Simulation summary

non-SCC DFTB (tight binding) predicts that SiO2 (No. 1) ((001) in-plane biaxial strain of +2%) has an energy relative to the unstrained cell of 3.901 meV/atom and a mean in-plane stress, positive in tension of 2.086 GPa. PET-OMat-S (machine-learned potential) predicts that PbSiGe2 (No. 160) (uniaxial strain ∥ [1-100]: -3%) has an energy relative to the unstrained cell of 4.588 meV/atom and a uniaxial stress, positive in tension of -1.791 GPa. PET-OMat-S (machine-learned potential) predicts that a sheet of TiSnS4 (+1% biaxial strain in its plane) has an energy relative to the unstrained cell of 1.842 meV/atom and a mean in-plane stress, positive in tension of 0.776 N/m. PBEsol gives pretulite (ScPO4) (uniaxial strain ∥ [110]: +0.75%) an energy relative to the unstrained cell of 0.093 meV/atom and a uniaxial stress, positive in tension of 0.846 GPa. PBE+D3(BJ) predicts that ordered In0.25Al0.75N (No. 8) (uniaxial strain ∥ [001]: -1%) has an energy relative to the unstrained cell of 0.917 meV/atom and a uniaxial stress, positive in tension of -2.502 GPa. PET-OMat-S (machine-learned potential) predicts that Mn5Si3 (P63/mcm) (+1.5% biaxial strain in the (0001) plane) has an energy relative to the unstrained cell of 4.917 meV/atom and a mean in-plane stress, positive in tension of 4.188 GPa. PBE predicts that Ta2NbAsO10 (No. 38) ((001) in-plane biaxial strain of +3%) has an energy relative to the unstrained cell of 15.21 meV/atom and a mean in-plane stress, positive in tension of 4.866 GPa. PBE gives ordered Ba0.5Sr0.5TiO3 (No. 99) (uniaxial strain ∥ [100]: -1.2%) an energy relative to the unstrained cell of 1.199 meV/atom and a uniaxial stress, positive in tension of -2.464 GPa. MACE-MPA-0 (machine-learned potential) gives ordered HfSn0.25Ge0.25Si0.5O4 (No. 115) (uniaxial strain ∥ [001]: +0.8%) an energy relative to the unstrained cell of 0.747 meV/atom and a uniaxial stress, positive in tension of 2.465 GPa. MACE-MPA-0 (machine-learned potential) gives ordered ScGa0.5Al0.5O3 (No. 187) ((10-10) in-plane biaxial strain of +0.75%) an energy relative to the unstrained cell of 1.048 meV/atom and a mean in-plane stress, positive in tension of 2.024 GPa. PBEsol+D3 predicts that CdS (No. 194) ((11-20) in-plane biaxial strain of +2%) has an energy relative to the unstrained cell of 6.089 meV/atom and a mean in-plane stress, positive in tension of 2.426 GPa. LDA predicts that Mg2AsBr (No. 166) ((10-10) biaxial strain, ε∥ = +1%, ε⊥ = 0) has an energy relative to the unstrained cell of 1.689 meV/atom and a mean in-plane stress, positive in tension of 1.126 GPa. r2SCAN predicts that Cu5NiSn2 (Pmm2) (+1.2% uniaxial strain along [001]) (remark: doubtful) has an energy relative to the unstrained cell of 0.460 meV/atom. rigid-ion Morse (force field) predicts that MgZn7O8 (Pm) (+1.6% biaxial strain in the (010) plane) has an energy relative to the unstrained cell of 3.037 meV/atom and a mean in-plane stress, positive in tension of 2.712 GPa. PBE gives Si4GeC3 (No. 8) (+1.5% strain along [010], no Poisson relaxation) (remark: doubtful) an energy relative to the unstrained cell of 2.025 meV/atom. MACE-MPA-0 (machine-learned potential) predicts that Li8HfO6 (No. 148) (uniaxial strain ∥ [0001]: +2%) has an energy relative to the unstrained cell of 1.779 meV/atom and a uniaxial stress, positive in tension of 3.100 GPa. LDA predicts that KO3Cl (No. 62) (sheared by +4.5% between the [001] and [100] axes) has an energy relative to the unstrained cell of 0.809 meV/atom and a shear stress of 0.378 GPa. PET-MAD-S 1.6 (machine-learned potential) predicts that ordered Ba0.5Ca0.5TiO3 (No. 38) ((001) biaxial strain, ε∥ = -1.5%, ε⊥ = 0) has an energy relative to the unstrained cell of 6.942 meV/atom and a mean in-plane stress, positive in tension of -6.309 GPa. r2SCAN+rVV10 predicts that Mo4SSeTe6 (P3m1) (+1.6% biaxial strain in the (0001) plane) has an energy relative to the unstrained cell of 6.018 meV/atom and a mean in-plane stress, positive in tension of 2.547 GPa. SevenNet-0+D3(BJ) (machine-learned potential) predicts that TaNbO5 (Pmm2) (-1% uniaxial strain along [001]) (remark: doubtful) has an energy relative to the unstrained cell of 1.151 meV/atom and a uniaxial stress, positive in tension of -2.879 GPa. PBE predicts that Ag3Cu3Sn2 (No. 38) ((010) in-plane biaxial strain of +2%) (remark: doubtful) has an energy relative to the unstrained cell of 3.410 meV/atom. GFN1-xTB (tight binding) predicts that ordered Si0.5Ge0.5 (No. 6) (uniaxial strain ∥ [010]: +1.6%) has an energy relative to the unstrained cell of 1.921 meV/atom and a uniaxial stress, positive in tension of 1.597 GPa. GFN1-xTB (tight binding) predicts that CoNiSi4 (No. 166) ((11-20) biaxial strain, ε∥ = -2.4%, ε⊥ = 0) has an energy relative to the unstrained cell of 14.99 meV/atom and a mean in-plane stress, positive in tension of -7.731 GPa. rigid-ion Morse (force field) predicts that Al2TiO5 (No. 36) (uniaxial strain ∥ [010]: +3%) has an energy relative to the unstrained cell of 7.259 meV/atom and a uniaxial stress, positive in tension of 7.508 GPa. SevenNet-l3i5 (machine-learned potential) predicts that FeRu (P4/mmm) (+1% uniaxial strain along [100]) has an energy relative to the unstrained cell of 0.544 meV/atom and a uniaxial stress, positive in tension of 1.206 GPa. PBEsol gives Si2N2O (No. 36) ((001) in-plane biaxial strain of -1.2%) an energy relative to the unstrained cell of 3.647 meV/atom and a mean in-plane stress, positive in tension of -3.660 GPa. PET-OMAD-S (machine-learned potential) gives Sn4Ge3Si5 (No. 8) ((010) in-plane biaxial strain of +1%) an energy relative to the unstrained cell of 1.872 meV/atom and a mean in-plane stress, positive in tension of 1.065 GPa. PBE predicts that ordered Ta0.25Nb0.75As0.5P0.5 (No. 8) (uniaxial strain ∥ [010]: -1.6%) has an energy relative to the unstrained cell of 2.830 meV/atom and a uniaxial stress, positive in tension of -3.366 GPa. PBE gives ZnHfO3 (No. 161) ((11-20) in-plane biaxial strain of -1%) an energy relative to the unstrained cell of 2.243 meV/atom and a mean in-plane stress, positive in tension of -2.818 GPa. rev-vdW-DF2 predicts that Al3B5N8 (C2) (+3% biaxial strain in the (100) plane, other dimensions held) (remark: doubtful) has an energy relative to the unstrained cell of 34.36 meV/atom. PBEsol predicts that Hf3Nb5N8 (No. 42) ((001) in-plane biaxial strain of +3%) has an energy relative to the unstrained cell of 36.30 meV/atom and a mean in-plane stress, positive in tension of 17.44 GPa. PBE predicts that Pb2HfZrO6 (R3m) (+2.4% biaxial strain in the (11-20) plane) has an energy relative to the unstrained cell of 10.08 meV/atom and a mean in-plane stress, positive in tension of 4.541 GPa.